Calculated properties

## reaction SiH$_3$CH$_3$* → CH$_3$* + SiH$_3$* on Si-terminated C54-TiSi$_2$(111) precovered with 8.8 Br per nm², lateral cell area: 1.36 nm²
harmonic transition-state theory on r2SCAN+rVV10//rev-vdW-DF2 results
remark: the same calculation in rev-vdW-DF2 missed its lab check on clean surfaces' barriers; the surface itself rearranges; an adsorbed state may be short-lived; the layer has a lower arrangement that the search missed; the search may have missed a lower arrangement of the layer; may include a further rebuilding of the surface; the layer is metastable; only an estimate, as no saddle converged
200 °C forward rate constant, log10(k/s⁻¹): -15.7
300 °C forward rate constant, log10(k/s⁻¹): -11.4
400 °C forward rate constant, log10(k/s⁻¹): -8.4

## InAl3As4 (P-43m), Ta on In's site, an ordered alloy, with the pure elements as reservoirs
HSE results
remark: a hybrid suits this metal reservoir poorly; not checked against measurements
E$_{form}$ (E$_F$ at midgap): 2.21 eV
stable charge state q at midgap E$_F$: 0.00 e
defect formation energy at the valence band maximum (q = +2): 0.86 eV
defect formation energy at the valence band maximum (q = +1): 1.26 eV
defect formation energy at the valence band maximum (q = 0): 2.21 eV

## InGaZnO$_4$ (amorphous, surface OH: 6.9 nm⁻²), band of the twist of CH2 bonded to C and O (3 modes per cell) at the reacting site after the step O-H* + Si(OEt)4 → O-Si(OEt)3* + EtOH, A$_{cell}$ = 1.2 nm²
GGA-PBEsol results
remark: not checked against measurements; one small patch, and a learned potential made the glass; the product may have lower forms
IR intensity per cell with the field normal to the surface: 0.8 km/mol

## gaseous Ge(allyl)Me3, name: (allyl)trimethylgermane
binary-encounter-Bethe (BEB) theory on G0W0 levels//ωB97X-D3(BJ) results
remark: not checked against measurements
σ$_{ion}$ (total, electron impact, 10 eV): 0.182 Å²
σ$_{ion}$ (total, electron impact, 12 eV): 1.01 Å²
σ$_{ion}$ (total, electron impact, 15 eV): 3.25 Å²
σ$_{ion}$ (total, electron impact, 20 eV): 8.41 Å²
σ$_{ion}$ (total, electron impact, 30 eV): 15.6 Å²
σ$_{ion}$ (total, electron impact, 50 eV): 20.9 Å²

## amorphous Ga-Zn oxide (Ga:Zn = 5:1), Ga atom (bonded to 4 O at 1.80 to 1.87 Å) (the lower in coupling of 2 such), defect-free, quenched sample 3
LAK on r2SCAN geometries results
remark: such values missed their lab check; a learned potential made the glass
C_Q(⁷¹Ga): -12.3 MHz

## 4H-SiC (P6$_3$mc), defect pair of a Ti-on-Si substitution and antisite Si on the C sublattice, 4H polytype, charge +1, spin 1/2, on the quasi-cubic site of C and the quasi-cubic site of Si, about C3v symmetry, nucleus: C with 4 Si at 1.88 to 1.89 Å, 3.31 Å from the atom with the most spin, mean of 3 alike
HSE results
smallest-magnitude principal value of the ¹³C hyperfine tensor: 4.93 MHz
¹³C hyperfine principal value A$_2$ (intermediate in magnitude): 5.16 MHz
largest-magnitude principal value of the ¹³C hyperfine tensor: 13.5 MHz
core spin-polarisation contribution to the ¹³C Fermi contact term: -2.92 MHz

## subsurface interstitial H under the Si-terminated PtSi(011) surface, axes b < a < c, the most weakly bound atom of an adsorbed layer of 10.1 H atoms/nm² (8 per cell), with the others left on the surface, most stable site up to 2.37 Å deep
rev-vdW-DF2 results
H vibrational frequency (lowest of three modes, frozen lattice): 518 cm⁻¹
vibrational wavenumber of H in the frozen host (intermediate mode of three): 577 cm⁻¹
highest of three vibrational eigenfrequencies with only the H atom free to move: 1313 cm⁻¹

## amorphous In-Ga-Zn oxide (In:Ga:Zn = 1:3:2), O atom (bonded to 1 In, 2 Ga and 1 Zn; to 1 In and 2 Ga without the defect; 3.36 Å from the defect) at an O vacancy (charge +2; the missing O was bonded to 3 Ga; nearest metals Ga at 1.9 Å, Ga at 2.1 Å, Ga at 2.4 Å, Ga at 3.3 Å and Ga at 3.3 Å)
r²SCAN results
remark: such values missed their lab check; a learned potential made the glass; includes a lasting rearrangement of the glass
electric quadrupole coupling constant C_Q of the O-17 nucleus: 2.21 MHz
EFG asymmetry parameter η: 0.74

## ZnO, defect pair of a N-on-O substitution and a Cu-on-Zn substitution, charge +3, spin 1/2, about Cs symmetry, nucleus: Cu with 2 O at 1.81 Å and 1 N at 1.88 Å, part of the defect, 1.88 Å from the atom with the most spin
PBEsol on HSE06 geometries results
remark: not checked against measurements; may be spin-contaminated
nuclear quadrupole coupling constant e²qQ/h of ⁶³Cu: -70.0 MHz

## amorphous In-Ga-Zn-O (In:Ga:Zn = 2:1:3), O atom (bonded to 1 In, 2 Ga and 1 Zn; 3.03 Å from the defect) at an O vacancy holding one H (charge +1; as H on metal; the missing O was bonded to 3 In; nearest metals In at 2.1 Å, In at 2.2 Å, In at 2.6 Å, Ga at 2.7 Å and Ga at 3.2 Å)
HSE06 on r2SCAN geometries results
remark: such values missed their lab check; a learned potential made the glass
electric quadrupole coupling constant C_Q of the O-17 nucleus: -2.19 MHz

## HfZrO$_4$ (Pc), defect pair of a vacant Zr site and a vacant O site, at an O site coordinated by 2 Hf and 2 Zr (mean distance 2.19 Å), magnetic moment 0 μB in charge state +2 and 1 μB in charge state +1, metastable configuration in charge state +1
HSE results
remark: a lower electronic state was found; from an extrapolated curve; such values missed their lab check
E$_{rel}$ (q = +1, from the q = +2 geometry): 4.44 eV

## CH$_3$CH$_2$CH$_2$CH$_2$* dissociation into CH$_3$CH$_2$CH$_2$CH* + H* on ScSi(010) (Sc/Si termination, c < a < b setting)
rev-vdW-DF2 results
transition-state C–H bond length for the bond being broken: 1.88 angstrom
ν‡ (magnitude of the imaginary frequency, fixed slab): 943 cm⁻¹
Bader charge on the adsorbate in the transition state (net): -1.23 e
ZPE(TS) − ZPE(reactant state): -0.23 eV